First-principles data

* tribarium silicate (Ba3SiO5) in I4/mcm: r2SCAN meta-GGA specific heat capacity at constant volume cV (T = 298 K) 0.347 J/(g K)
* ZnP in Pbca, n-type conduction: r2SCAN+SOC (remark: The undoped crystal's own electrons and holes change the coefficient by 10 μV/K or more up to 10¹⁸ per cm³ at 900 K, and the second set's often at heavier doping and lower temperature too. Those values hang on the gap, and on giving electrons and holes the same relaxation time. r2SCAN usually makes a gap too narrow. HSE06 gives these bands a gap of 1.41 eV) Seebeck coefficient at 900 K and a carrier concentration of 1e+18 cm⁻³ -651 μV K⁻¹, Seebeck coefficient at 900 K and a carrier concentration of 1e+19 cm⁻³ -489 μV K⁻¹, Seebeck coefficient at 900 K and a carrier concentration of 1e+20 cm⁻³ -295 μV K⁻¹, Seebeck coefficient at 900 K and a carrier concentration of 1e+21 cm⁻³ -127 μV K⁻¹
* magnesium hafnate (MgHfO3) in R-3, 600 K: r2SCAN meta-GGA lattice contribution to the thermal conductivity parallel to a 4.3 W/m-K, κph ∥ b 4.3 W/m-K, c-axis lattice thermal conductivity 4.2 W/m-K
* DyMgSn in I4/mmm: r2SCAN meta-GGA (remark: without LO-TO splitting) highest Γ-point phonon frequency 257 cm⁻¹
* NiAl2S4 in P4122, 600 K: r2SCAN meta-GGA cutoff frequency for 50% of the phonon heat transport in 100 nm grains 82 cm⁻¹, cutoff frequency for 90% of the phonon heat transport in 100 nm grains 184 cm⁻¹
* NaAlO2 in P41212, at 600 K: r2SCAN meta-GGA κ_lat 2.8 W/m-K, isotopically pure lattice thermal conductivity 2.8 W/m-K, κ_lat (grain size 100 nm) 2.4 W/m-K, lattice thermal diffusivity 0.92 mm²/s, volumetric specific heat at constant volume 3.01 MJ/(m³ K), heat-capacity-weighted anharmonic linewidth (% of frequency) 6.9
* Fe3AlSi2 in P4/mmm: r2SCAN meta-GGA Drude plasma energy 4.9 eV, vF,rms 0.41 ×10⁶ m/s, N(EF) for both spins 0.57 per eV per atom, dimensionless electron–phonon coupling (EPC) strength λ 0.20, transport electron-phonon coupling constant 0.23, phonon energy ħω where cumulative λtr(ω) reaches λtr/2 32 meV
* skippenite (Bi2TeSe2) in R-3m, hole-type charge carriers: HSE06+SOC maximum power factor divided by relaxation time at 300 K 14 ×10¹⁰ W/(m K² s), maximum power factor divided by relaxation time at 600 K 43 ×10¹⁰ W/(m K² s), maximum power factor divided by relaxation time at 900 K 88 ×10¹⁰ W/(m K² s)